Simulation summary

When Si on Ti's site in Ti5Si3 in P63/mcm (site of multiplicity 6 and symmetry m2m) is calculated with r²SCAN, the defect relaxation volume (144-site supercell) is -3.4 Å^3. When a chlorine-on-yttrium substitution in Al-Y compound Al2Y in No. 227 is calculated with r²SCAN, the defect relaxation volume (192-site supercell) is 4.3 Å^3, the shortest defect–Y distance is 2.98 angstrom and the QTAIM charge of the Cl defect atom is -0.89 e. When the helium interstitial in monoclinic Ga2O3 (at the lowest point of the migration energy curve) is calculated with r²SCAN (remark: not checked against measurements), the V_rel (q = 0) is 5.0 Å^3. When tantalum on a lattice site in W in No. 229 is calculated with r²SCAN (remark: the same calculation in PBEsol missed its lab check), the relaxation volume is 1.6 Å^3, the dE_f/dε for biaxial strain in the (110) plane, tension positive is -38 meV/% and the slope of defect formation energy vs. axial tensile strain, uniaxial stress in the [100] direction is -15 meV/%.